Simulation summary

wurtzite GaN, As–Zn defect pair (AsN–ZnGa), charge 0, spin 1/2, about Cs symmetry, nucleus: Ga with 3 N at 1.92 to 1.93 Å and 1 As at 2.29 Å, 2.29 Å from the atom with the most spin
functional: PBEsol on HSE06 geometries
⁶⁹Ga quadrupolar coupling constant C_Q: 13.5 MHz
net unpaired spin inside the atomic Voronoi polyhedron: 0.012 electrons

monoclinic Ga₂O₃, Be–Sn defect pair (BeGa–SnGa), charge +1, spin 1/2, on the Ga site with 4 O at a mean 1.84 Å and the Ga site with 6 O at a mean 2.00 Å, about Cs symmetry, nucleus: Ga with 6 O at 1.92 to 2.10 Å, 2.1 Å from the atom with the most spin, mean of 2 alike
functional: PBEsol on HSE06 geometries
⁶⁹Ga quadrupolar coupling constant C_Q: 16.3 MHz
net unpaired spin inside the atomic Voronoi polyhedron: -0.006 electrons